First-principles data

With PBEsol, we obtain for SnCdSSe (R3m) a hole effective mass (harmonic mean over directions) of 0.467 m_e.
Calculations on a freestanding sheet of SbNbC2 (in-plane uniaxial ε = +2.4%, ⊥ shortest lattice translation, other dimensions kept constant) with PBEsol yield a hole effective mass (harmonic mean over directions) of 0.692 m_e, a strain energy of 6.579 meV per atom and a uniaxial membrane stress (negative in compression) of 3.586 N/m.
Calculations on calcite-type GaBO3 (R-3c) (biaxial ε∥ = +3%, (10-10) plane) with mBJ (remark: doubtful) yield a hole effective mass (harmonic mean over directions) of 1.792 m_e.
Calculations on alpha-B6O (-3% strain applied along the [0001] axis) with PBEsol (remark: doubtful) yield a hole effective mass (harmonic mean over directions) of 0.512 m_e.
With LDA, we obtain for TiSi3O8 (Cmmm) (biaxial ε∥ = -0.8%, (100) plane) a hole effective mass (harmonic mean over directions) of 1.524 m_e.
With revTPSS, we obtain for SrCaHfTiO6 (F-43m) (keeping the SrCaHfZrO6 lattice) (remark: doubtful) a hole effective mass (harmonic mean over directions) of 1.254 m_e.
Calculations on Ca2BiTaO6 (Pmm2) with revPBE (remark: doubtful) yield a hole effective mass (harmonic mean over directions) of 1.212 m_e.
Calculations on LaSO (Cmce) (+1.5% strain applied along the [100] axis) with PBE (remark: doubtful) yield a hole effective mass (harmonic mean over directions) of 0.850 m_e.
With PBEsol, we obtain for GaAlO3 (P21) (remark: doubtful) a hole effective mass (harmonic mean over directions) of 3.917 m_e.
Calculations on β-tridymite SiO2 (P6_3/mmc) with r2SCAN (remark: doubtful) yield a hole effective mass (harmonic mean over directions) of 1.471 m_e.
With r2SCAN, we obtain for Sc2InGaO6 (R3) (remark: doubtful) a hole effective mass (harmonic mean over directions) of 2.269 m_e.
Calculations on Y2O3 (R-3c) (biaxial ε∥ = +0.75%, (0001) plane) with PBE (remark: doubtful) yield a hole effective mass (harmonic mean over directions) of 2.207 m_e.
With LDA, we obtain for Cs4TiSnCl12 (P4/mmm) (at a pressure of 2 GPa) (remark: doubtful) a hole effective mass (harmonic mean over directions) of 1.235 m_e.
With GFN1-xTB (tight binding), we obtain for Ge5Si (Imm2) (remark: doubtful: the gap is so narrow that the bands may be inverted) a hole effective mass (harmonic mean over directions) of 0.063 m_e.
With PBEsol, we obtain for PbSrZr2O6 (Amm2) a hole effective mass (harmonic mean over directions) of 1.796 m_e and a total-energy difference E − E_Cmmm of 12.07 meV per atom.
With PBE+D3(BJ), we obtain for GaBO2Te (Cc) a hole effective mass (harmonic mean over directions) of 0.416 m_e.
With BLYP, we obtain for B4NP3 (R3m) a hole effective mass (harmonic mean over directions) of 0.342 m_e.
Calculations on KAu3S2 (C2/m) (biaxial ε∥ = -0.75%, (001) plane) with PBE+D3 (remark: doubtful) yield a hole effective mass (harmonic mean over directions) of 1.872 m_e.
With PBE, we obtain for Pb3ZrTi2O9 (P4mm) (biaxial ε∥ = +0.75%, (001) plane) a hole effective mass (harmonic mean over directions) of 0.592 m_e, a strain energy of 0.614 meV per atom and a half-trace of the in-plane stress tensor (compression negative) of 0.625 GPa.
With PBEsol, we obtain for KLaTi2O6 (Amm2) (uniaxial strain ∥ [100]: +3%, transverse dimensions constant) (remark: doubtful) a hole effective mass (harmonic mean over directions) of 1.173 m_e.
With rev-vdW-DF2, we obtain for Sn5O6 (P2_1/c) (uniaxial strain ∥ [001]: +3.6%, transverse dimensions constant) (remark: doubtful) a hole effective mass (harmonic mean over directions) of 0.848 m_e.
With PBE, we obtain for GeSi3O8 (C2/m) (biaxial ε∥ = +0.5%, (001) plane) a hole effective mass (harmonic mean over directions) of 1.313 m_e.
With LDA, we obtain for moschelite (HgI) (I4/mmm) a hole effective mass (harmonic mean over directions) of 0.357 m_e.
Calculations on Bi2ZrWO8 (C2) (biaxial ε∥ = -1.2%, (010) plane) with PBE yield a hole effective mass (harmonic mean over directions) of 0.661 m_e.